Computed values

r²SCAN+rVV10 gives EuRuB (P4/nmm) a mean atoms-in-molecules (AIM) basin volume for Eu of 30.8 Å³, a mean atoms-in-molecules (AIM) basin volume for Ru of 17.5 Å³ and a mean atoms-in-molecules (AIM) basin volume for B of 12.6 Å³. r2SCAN gives WMo2 (I4/mmm) an ε″ (interband, 3 eV) of 25 and an ε″ (interband, 5 eV) of 27. r2SCAN predicts that Ba3Ga10GeO20 (C2/m) has a number of electrons in occupied 5p states per Ba atom of 5.9, a barium 5p band centre (filled states only, valence band top at zero) of -10.11 eV, a number of electrons in occupied 4s states per Ga atom of 0.5, a gallium 4s band centre (filled states only, valence band top at zero) of -5.37 eV, a number of electrons in occupied 4p states per Ga atom of 0.8 and a gallium 4p band centre (filled states only, valence band top at zero) of -3.10 eV. r2SCAN predicts that the 119Sn Mössbauer spectrum of Ca8GaSn2 (C2/m) has a Sn isomer shift relative to CaSnO3 or SnO2 of 1.83 mm/s, a Sn Mössbauer ΔEQ of -0.49 mm/s, an EFG tensor eigenvalue Vzz for Sn of 5.32 ×10²¹ V/m² and a tin electric field gradient (EFG) asymmetry parameter of 0.86. r²SCAN+U+rVV10 predicts that NaPuVCl6 (P-31c) has a magnetic moment on the vanadium atom of 2.48 μB. r²SCAN+rVV10 gives Tl2SnGeI6 (P4mm) a distance between the nearest germanium and iodine atoms of 2.68 Å, a distance between the nearest tin and iodine atoms of 2.94 Å and a distance between the nearest thallium and iodine atoms of 3.55 Å. HSE06 gives Sr3CaMn2Ti2O12 (Cmm2) a calculated band-gap energy of 1.97 eV. r²SCAN+rVV10 predicts that Sb3AsS6 (Cmc21) has a number of electrons in occupied 5s states per Sb atom of 1.8, an antimony 5s band centre (filled states only, valence band top at zero) of -8.18 eV, a number of electrons in occupied 5p states per Sb atom of 2.4, a number of electrons in occupied 4s states per As atom of 1.8, an arsenic 4s band centre (filled states only, valence band top at zero) of -10.26 eV and a number of electrons in occupied 4p states per As atom of 2.7. r2SCAN predicts that Zr5FeAu2 (Pbam) has a distance between the nearest zirconium and iron atoms of 2.33 Å and a distance between the nearest zirconium and gold atoms of 2.79 Å. r2SCAN predicts that NbVMn4 (F-43m) has a R at λ = 450 nm of 58 %, a R at λ = 550 nm of 59 %, a R at λ = 633 nm of 59 % and a R at λ = 650 nm of 59 %. r2SCAN gives CoRh6Pd (C2/m) a plasma energy ħω_p of 3.75 eV, a root-mean-square Fermi velocity of 2.51 ×10⁵ m/s, a resistivity–mean free path product (ρλ) of 9.93 ×10⁻¹⁶ Ω m², a smallest principal plasma frequency of 3.43 eV, a Drude plasma energy (maximum over directions) of 3.95 eV and a product of bulk resistivity and mean free path (ρ0λ) along the optimal axis of 9.18 ×10⁻¹⁶ Ω m². r²SCAN+U gives CuV2(P2O7)2 (P2_1/c) a Bader partial charge averaged over Cu sites of 1.25 e, a Bader partial charge averaged over V sites of 2.10 e, a Bader partial charge averaged over P sites of 3.90 e and a Bader partial charge averaged over O sites of -1.50 e. r2SCAN predicts that SrCaAgAu (Amm2) has an EFG tensor eigenvalue Vzz for Sr of 0.78 ×10²¹ V/m², a strontium electric field gradient (EFG) asymmetry parameter of 0.45, a Sr NQCC (absolute value) of 5.76 MHz, a frequency of the uppermost Sr NQR line of 0.944 MHz, an EFG tensor eigenvalue Vzz for Ca of 1.00 ×10²¹ V/m² and a calcium electric field gradient (EFG) asymmetry parameter of 0.16. r2SCAN gives La2Pd6As (R-3m) a mean interband ε″ (800–2500 nm) of 23. r2SCAN predicts that Pd2AuAl2 (Cmc21) has a distance between the nearest palladium and aluminum atoms of 2.53 Å and a distance between the nearest gold and aluminum atoms of 2.61 Å. r2SCAN predicts that Mn2Ru3Ga (Cmmm) has a Bader partial charge averaged over Mn sites of 0.72 e, a Bader partial charge averaged over Ru sites of -0.62 e and a Bader partial charge averaged over Ga sites of 0.43 e.